Computed values

At the r²SCAN+rVV10 level, the reaction O-H* + Ru(dmbd)(CO)3 → O-Ru(CO)3(dmbd·H)* (Ru(dmbd)(CO)3 = tricarbonyl(2,3-dimethylbutadiene)ruthenium) on model native oxide of Mo: a-MoO₃, 4.1 OH nm⁻² (1.46 nm² surface unit cell) (remark: this method missed its lab check on barriers; a lower path may exist; a structure isn't fully relaxed; an electron probably moves on adsorption; one patch of a glass that a learned potential made; the path was followed in a higher electronic state) shows an activation barrier (from the adsorbed state) of 0.77 eV.
According to RPBE//r²SCAN+rVV10, the etch step (*O)2SiF2 + H(g) → (*O)SiHF2 + *O• (H• breaking the Si-O back bond, from the Si side; once the site has reacted with 1 HF) on α-cristobalite SiO₂(101) with a single-silanol density of 4.9 × 10^14 cm⁻² (surface unit cell of 1.63 nm²) (remark: r2SCAN+rVV10 missed its lab check on barriers; semilocal DFT tends to lower or remove radicals' barriers) has an activation barrier (from the adsorbed state) of 1.85 eV, a transition-state energy (relative to the separated reactants) of 1.93 eV, a reverse barrier of 0.51 eV and an overall barrier (largest rise from any state to a later one) of 1.93 eV.
At the r²SCAN+rVV10 level, the etch step Br2(g) → Br (on 1 Al) + Br (on 1 O) (Br2 breaking its Br-Br bond) on adsorbate-free (0001) surface of alpha-phase Al₂O₃ (1.37 nm² supercell) (remark: not checked against measurements) shows an activation barrier (from the adsorbed state) of 0.42 eV, a transition-state energy (relative to the separated reactants) of -0.36 eV and a reverse barrier (from the adsorbed state) of 0.41 eV.
At the r²SCAN+rVV10 level, the reaction SiH2(g) + H* → SiH3* (insertion in a surface bond) at a surface Si atom on H-covered Si(001)-2×1, strained by +3.0% in its plane (2.51 nm² cell) (remark: not checked against measurements; no saddle was found) shows an activation barrier (from the start of the path) of 0.00 eV.
According to rev-vdW-DF2//r²SCAN+rVV10, the reaction RuCp2 → C10H9Ru* + H* (by C-H scission, on the surface's metal atoms; RuCp2 = bis(cyclopentadienyl)ruthenium) at a full inhibitor layer of aniline (bound by aniline → C6H6N* + ½ H2; 4.5 per nm²) on clean TiN(100) (1.78 nm² surface unit cell) (remark: not checked against measurements; from a constrained structure, not a true saddle; its electronic state is in doubt) has an activation barrier (from the adsorbed state) of 3.90 eV.
According to rev-vdW-DF2//r²SCAN+rVV10, the reaction O-[C4H12NSi]* + Hf(OtBu)4 → O-Hf(OtBu)3* + [C4H12NSi]OtBu (Hf(OtBu)4 = tetrakis(tert-butoxo)hafnium) at a full inhibitor layer of bis(dimethylamino)dimethylsilane (bound by SiMe2(NMe2)2 + H* → SiC4H12N* + C2H7N; 1.7 per nm²) on amorphous HfO2 with 6.7 OH per nm² (1.19 nm² cell) (remark: not checked against measurements; crowded by its periodic images; from a constrained structure, not a true saddle; one patch of a glass that a learned potential made) has an activation barrier (from the adsorbed state) of 2.58 eV.
According to rev-vdW-DF2//r²SCAN+rVV10, the reaction SiH2Cl2(g) → SiHCl2* + H* (dissociative adsorption) at the two atoms of one dimer (bare Ge and bare Ge) on otherwise H-covered Ge(001)-2×1 (2.56 nm² cell) (remark: r2SCAN+rVV10 missed its lab check on barriers) has an activation barrier (from the adsorbed state) of 0.61 eV, a transition-state energy (relative to the separated reactants) of 0.22 eV, a reverse barrier of 1.63 eV and an overall barrier (largest rise from any state to a later one) of 0.61 eV.
According to r²SCAN+rVV10, the reaction N-TaCl4* + NH3 → N-TaCl3(NH2)* + HCl (co-reactant's ligand exchange; following N-H* + TaCl5 → N-TaCl4* + HCl; the grafted Ta is bonded to one N of the surface; one surface proton has also moved) on β-Si3N4(0001) with 6.0 NH2 and 6.0 NH per nm² (1.50 nm² cell) (remark: this method missed its lab check on barriers; the saddle may be that of another motion) has an activation barrier (from the adsorbed state) of 1.17 eV, a transition-state energy (relative to the separated reactants) of 0.25 eV and a reverse barrier (from an intermediate) of 0.45 eV.
According to HSE06-D3(BJ)//r²SCAN+rVV10, the reaction SiH2* → SiH* + H* (decomposition of an adsorbed fragment; the group's H moves to a surface Ge atom that is two bonds from its site) bridging the two atoms of one dimer (Ge and Ge) on otherwise clean Si(001)-2×1, with its top layer of Ge (2.36 nm² cell) (remark: r2SCAN+rVV10 missed its lab check on barriers; the path was followed in a higher electronic state) has an activation barrier of 1.42 eV and a reverse barrier of 0.84 eV.
According to r²SCAN+rVV10, the reaction C (second layer) + Si (top layer) → C (top layer) + Si (second layer) (direct exchange between the top two layers; the two bonded atoms swap places directly, with no adatom or vacancy to help) on Cl-passivated Si(001)-(2×1) with −3.0% biaxial in-plane strain (surface cell area 2.22 nm²) (remark: not checked against measurements) has an activation barrier of 3.70 eV and a reverse barrier (from an intermediate) of 2.33 eV.
According to RPBE//r²SCAN+rVV10, the reaction Zr(NMe2)4 → Zr(NMe2)3* + NMe2* (Zr(NMe2)4 = tetrakis(dimethylamido)zirconium) on pristine Cu(111) (0.88 nm² surface unit cell) (remark: r2SCAN+rVV10 missed its lab check on barriers; crowded by its periodic images) has an activation barrier (from the adsorbed state) of 0.60 eV and a transition-state energy (relative to the separated reactants) of 2.14 eV.
According to HSE06-D3(BJ)//r²SCAN+rVV10, the reaction CH3* + H* → CH2* + H2(g) (elimination from an adsorbed fragment; the group's H leaves with the other site's H) at two neighbouring top atoms (Ga-CH3 and Ga-H) on otherwise H-covered GaN(0001) (H on three top atoms in four, 1.05 nm² cell) (remark: not checked against measurements) has an activation barrier of 2.46 eV and a reverse barrier (from the adsorbed products) of 0.56 eV.
According to r²SCAN+rVV10, the etch step HCl(g) → Cl (on 1 Ti) + H (on 1 O) (HCl splitting its H-Cl bond, starting over Ti and O) on fluorinated anatase TiO2(001), with 4.7 terminal F per nm² (surface unit cell of 1.28 nm²) (remark: not checked against measurements) has an activation barrier (from the adsorbed state) of 0.16 eV, a transition-state energy (relative to the separated reactants) of -0.11 eV, a reverse barrier of 0.57 eV and an overall barrier (largest rise from any state to a later one) of 0.16 eV.
At the optB88-vdW//r²SCAN+rVV10 level, the reaction [C6H17N2Si]* + Mo(C6H6)2 → [C6H17N2Si]Mo(C6H6)* + C6H6 at a full inhibitor layer of bis(dimethylamino)dimethylsilane (bound by SiMe2(NMe2)2 → SiC6H17N2* + ½ H2; 2.0 per nm²) on pristine Mo(110) (1.54 nm² surface unit cell) (remark: not checked against measurements; a spectator ligand has slipped on or left its metal; from a constrained structure, not a true saddle) shows an activation barrier (from the adsorbed state) of 2.56 eV.
According to rev-vdW-DF2//r²SCAN+rVV10, the reaction C6H6N* + H2 → aniline + H* at a full inhibitor layer of aniline (bound by aniline + OH* → C6H6N* + H2O; 2.3 per nm²) on hydroxylated monoclinic ZrO₂ (-111) surface with a bridging OH density of 4.5 nm⁻² (1.33 nm² surface unit cell) (remark: r2SCAN+rVV10 missed its lab check on layers' densities and losses) has an activation barrier (from the adsorbed state) of 0.87 eV, a transition-state energy (relative to the separated reactants) of 0.79 eV, a reaction energy (from the separated reactants to the adsorbed products) of 0.56 eV, a reaction energy (from the separated reactants to the separated products) of 1.64 eV and a desorption energy of the gaseous product of 1.08 eV.